crystal & case & method & remark & result \\
\hline
thermal ALD of NiSi2 on Si-terminated NiSi2(111) from Ni(EtCp)2, then SiCl4, then H2 & doses: 10 Pa for 2 s then 100 Pa for 10 s then 100 Pa for 10 s, with 5 s purges & a mean-field microkinetic model on r2SCAN+rVV10//rev-vdW-DF2 (worse than guessing on published processes) & this model missed its lab check; growth from the precursor alone may be false; the model has no sink for the precursor's carbon, so any that stays limits growth; saturation is unsure, as dense layers rebuild the surface; no growth of NiSi2; that may be false, as this functional puts deposition too far uphill & net Ni growth per cycle (100 °C) 0.00 atoms/nm²; net Si growth per cycle (100 °C) 0.00 atoms/nm² \\
thermal ALD of NiSi on Ni/Si-terminated NiSi(010) (axes b < a < c) from NiCp2, then SiH2Cl2 & doses: 10 Pa for 2 s then 100 Pa for 10 s, with 5 s purges & a mean-field microkinetic model on rev-vdW-DF2 (worse than guessing on published processes) & this model missed its lab check; growth from the precursor alone may be false; the model has no sink for the precursor's carbon, so any that stays limits growth; some by-products' volatility is assumed; no growth of NiSi, with solid C favoured; that may be false, as this functional puts deposition too far uphill; a gap in growth may be false, as a full layer can jam in the model & net Ni growth per cycle (200 °C) 0.00 atoms/nm²; net Si growth per cycle (200 °C) 0.0097 atoms/nm² \\
thermal CpNi(NO)/SiH3N(CH3)2 ALD process for Ni2Si on the Ni-terminated (100) face of δ-Ni2Si, with lattice axes chosen so that b < a < c & doses: 10 Pa for 2 s then 100 Pa for 10 s, with 5 s purges & a mean-field microkinetic model on RPBE//rev-vdW-DF2 (worse than guessing on published processes) & this model missed its lab check; the precursor already loosens a ligand as it lands; the model has no sink for the precursor's carbon, so any that stays limits growth; saturation is unsure, as dense layers rebuild the surface; no growth of Ni2Si, with solid C favoured; that may be false, as this functional puts deposition too far uphill & net Ni growth per cycle (400 °C) 0.00 atoms/nm²; net Si growth per cycle (400 °C) 0.00 atoms/nm² \\
thermal ALD, Ni(EtCp)2/H2O2, Ni on Ni(111) & doses: 10 Pa for 2 s then 100 Pa for 10 s, with 5 s purges & a mean-field microkinetic model on rev-vdW-DF2 (worse than guessing on published processes) & this model missed its lab check; may miss an oxide, with no Hubbard U; the model has no sink for the precursor's carbon, so any that stays limits growth; self-limited growth & net Ni growth per cycle (300 °C) 1.9 atoms/nm²; net Ni growth per cycle (400 °C) 2.3 atoms/nm² \\